{"formula": "intermetallic V6IrAu", "sg": "Pm-3", "case": "neutral Ir_Au center, 32-atom cell, from the pure elements", "xc": "r²SCAN+rVV10+SOC", "ΔEf [eV]": -1.9}
{"formula": "barium magnesium manganese selenide BaMg2MnSe4", "sg": "Cmcm", "case": "neutral V_Mg center, 32-atom cell, from the pure elements", "xc": "PBEsol", "remark": "doubtful: it relaxed to a cell whose proportions differ from the given one's by over 8%", "ΔEf [eV]": 3.3}
{"formula": "Pd3Au7", "sg": "C2/m", "case": "neutral Pd vacancy (next to 10 Au and 2 Pd), 30-atom cell, Au-rich", "xc": "HSE06", "remark": "doubtful: it includes the strain energy of another functional's geometry", "ΔEf [eV]": 0.7}
{"formula": "MgAc2O4", "sg": "I4/mmm", "case": "neutral O vacancy (next to 2 Mg), 35-atom cell, from the pure elements", "xc": "MS2", "remark": "doubtful: it includes the strain energy of another functional's geometry", "ΔEf [eV]": 6.3}
{"formula": "NaAlSi", "sg": "P4/nmm", "case": "neutral Si-on-Al antisite, 24-atom cell, from the pure elements", "xc": "MS2", "remark": "doubtful: it includes the strain energy of another functional's geometry", "ΔEf [eV]": 0.9}
{"formula": "HfSnSe2Te2", "sg": "P-3m1", "case": "neutral Sn_Hf center, 24-atom cell, from the pure elements", "xc": "SevenNet-0 (machine-learned potential)", "remark": "doubtful: it includes the strain energy of another functional's geometry", "ΔEf [eV]": 2.0}
{"formula": "Ba5Al5P", "sg": "P-6m2", "case": "neutral P vacancy, 44-atom cell, from the pure elements", "xc": "PET-OMat-S (machine-learned potential)", "ΔEf [eV]": 2.2}
{"formula": "zirconium niobium tungsten carbide Zr2Nb2WC5", "sg": "Cm", "case": "neutral V_Zr center (site 1 of 2), 30-atom cell, from the pure elements", "xc": "TM", "remark": "doubtful: it includes the strain energy of another functional's geometry", "ΔEf [eV]": 7.0}
{"formula": "Zr4InC2S", "sg": "P-6m2", "case": "neutral S-on-C antisite, 32-atom cell, from the pure elements", "xc": "PBEsol", "ΔEf [eV]": -0.6}
{"formula": "Ga2Al5BAs8", "sg": "Fmm2", "case": "neutral Al-on-As antisite (site 1 of 4), 32-atom cell, from the pure elements", "xc": "HSE06", "remark": "doubtful: it includes the strain energy of another functional's geometry", "ΔEf [eV]": 3.8}
{"formula": "chromium sulfide Cr5S8", "sg": "C2/m", "case": "neutral N_i center, 26-atom cell, Cr-rich", "xc": "PBEsol", "remark": "not the ground state", "ΔEf [eV]": 2.0}
{"formula": "Zr3Ge2SiN8", "sg": "Imm2", "case": "neutral V_Ge center, 28-atom cell, from the pure elements", "xc": "optB86b-vdW", "remark": "doubtful: it includes the strain energy of another functional's geometry", "ΔEf [eV]": 3.2}
{"formula": "chromium gallium selenide Cr2GaSe4", "sg": "Fd-3m", "case": "neutral Ga_Se center, 28-atom cell, from the pure elements", "xc": "HSE06", "remark": "doubtful: it includes the strain energy of another functional's geometry", "ΔEf [eV]": 1.9}
{"formula": "InGaAl4As6", "sg": "Cm", "case": "neutral As vacancy (site 1 of 6), 36-atom cell, from the pure elements", "xc": "PBEsol", "ΔEf [eV]": 3.7}
{"formula": "TiTaB3", "sg": "Cmcm", "case": "neutral Ta-on-Ti antisite, 50-atom cell, from the pure elements", "xc": "PBEsol", "ΔEf [eV]": 0.8}
{"formula": "lead cadmium sulfide Pb4CdS5", "sg": "Immm", "case": "neutral Pb_S center (site 1 of 3), 30-atom cell, from the pure elements", "xc": "PBEsol", "ΔEf [eV]": 3.2}